With r²SCAN, we obtain for Mg10N (P-3m1) a formation energy of -0.17 eV per atom.
Calculations on NbOBr<sub>2</sub> (C2, no. 5) with HSE yield a calculated least direct gap of 1.89 eV.
With r²SCAN, we obtain for Ir<sub>2</sub>As (Fm-3m, no. 225) a volume of 15.7 Å³ per atom.
With r2SCAN+rVV10, we obtain for Be<sub>5</sub>Li<sub>2</sub>P<sub>4</sub> (P-42m, no. 111) a volume of 13.4 Å³ per atom.
Calculations on In<sub>3</sub>Li<sub>2</sub>Ge<sub>3</sub> (P-3m1, no. 164) with GGA-PBEsol yield a volume of 22.7 Å³ per atom.
With HSE, we obtain for Li3Zr4Pt4In3Sn (R3m) a calculated least direct gap of 1.45 eV.
Calculations on Ni3ZnAlGe5 (Immm) with r²SCAN yield a magnetic moment of 0.00 μB per atom.
With GGA-PBEsol, we obtain for Co<sub>4</sub>MnVGe<sub>2</sub> (P4/mmm, no. 123) a mean spin polarisation of a current that phonons alone scatter of 100 %, a largest spin polarisation along any direction of a current that phonons alone scatter of 100 %, a size of the mean spin polarisation of a current that phonons alone scatter of 100 % and a phonon-limited resistivity at 300 K along the best direction of 70.55 μΩ cm.
With r²SCAN, we obtain for SnBeRuTi (F-43m, no. 216) a bulk modulus of 172 GPa.
Calculations on TaGaN<sub>2</sub> (R3m, no. 160) with HSE yield a formation energy of -0.59 eV per atom.
With r2SCAN+U, we obtain for Mo<sub>3</sub>V<sub>2</sub>O<sub>14</sub> (Pc, no. 7) a volume of 13.2 Å³ per atom.
With isotropic Eliashberg theory in r2SCAN, we obtain for In<sub>3</sub>Au<sub>2</sub> (P6<sub>3</sub>/mmc, no. 194) a superconducting temperature by isotropic Eliashberg theory of 0.5 K.
With r²SCAN, we obtain for CoSc<sub>2</sub>LiC<sub>4</sub> (Immm, no. 71) a largest atomic moment of 0.55 μB, a magnetisation of 0.00 T, a size of the spin polarisation at Fermi level of 0.00 % and a lead of parallel spins over the best other order of -4.1 meV per magnetic atom.
With r²SCAN, we obtain for HfCeGeO<sub>6</sub> (P312, no. 149) a formation energy of -2.98 eV per atom.
With r²SCAN, we obtain for InThBaP<sub>3</sub> (Cmcm, no. 63) a formation energy of -1.16 eV per atom.
With r2SCAN+rVV10, we obtain for MgOHBr (P6<sub>3</sub>mc, no. 186) a bulk modulus of 50 GPa.